Sc6Te4S (C2/m) by r2SCAN → E_f -1.27 eV per atom
BiSbOS2 (Cm) by r2SCAN+D3(BJ) (remark: doubtful: it includes the strain energy of another functional's geometry) → E_f -0.76 eV per atom
Ta2MoS5Se (#8) by HSE06+D3(BJ) → E_f -1.14 eV per atom
Ca2ScCu9 (#12) by HSE06 (remark: doubtful: it includes the strain energy of another functional's geometry) → E_f -0.07 eV per atom
LaCuS2 (#62) by HSE06 → E_f -1.63 eV per atom
CdAt2 (R-3m), sheet, 1 layer by r2SCAN+rVV10 → E_f -0.70 eV per atom
Ca2SnSiO6 (C2/m) by r2SCAN → E_f -2.68 eV per atom
Co3Zn (#187) by LDA (remark: doubtful: it includes the strain energy of another functional's geometry) → E_f 0.03 eV per atom
BaSrMgZnN (#47) by LDA (remark: doubtful: it includes the strain energy of another functional's geometry) → E_f -0.42 eV per atom
MgCd3SeTe3 (#156) by SevenNet-0 (machine-learned potential) → E_f -0.62 eV per atom
TiTe3 (P21/m) by r2SCAN+rVV10 (remark: doubtful: it includes the strain energy of another functional's geometry) → E_f -0.58 eV per atom
V12As3P (#202) by mBEEF (remark: doubtful: it includes the strain energy of another functional's geometry) → E_f -0.57 eV per atom
Ta10CuPd (#2) by HSE06 → E_f -0.04 eV per atom
In2Ga3P4As (#44) by PET-OMAD-S (machine-learned potential) → E_f -0.30 eV per atom
PbCd4Te5 (#44) by vdW-DF3-opt2 (remark: doubtful: it includes the strain energy of another functional's geometry) → E_f -0.31 eV per atom
PdNb2S4Se2 (#12), freestanding sheet, 1 layer thick by rVV10 → E_f -0.76 eV per atom
Ca2Ge3O8 (C2/m) by SevenNet-l3i5 (machine-learned potential) → E_f -2.16 eV per atom
Ti3NbAl8 (#8) by MS-PBEl (remark: doubtful: it includes the strain energy of another functional's geometry) → E_f -0.42 eV per atom
Ca2Mg6Y (#191) by r2SCAN+SOC (remark: doubtful: it includes the strain energy of another functional's geometry) → E_f -0.05 eV per atom
In4S2SeTe3 (#44) by HSE06 (remark: doubtful: it includes the strain energy of another functional's geometry) → E_f -0.24 eV per atom
YMn3Al3GaO12 (#148) by HSE06 (remark: not the ground state) → E_f -2.60 eV per atom
CsKLi2Cd2O4 (Cm) by PBEsol → E_f -1.36 eV per atom
CaPb4Te4Se (#87) by r2SCAN → E_f -0.82 eV per atom
CeNiAl3Si (Cm) by LDA (remark: doubtful: it includes the strain energy of another functional's geometry) → E_f -0.54 eV per atom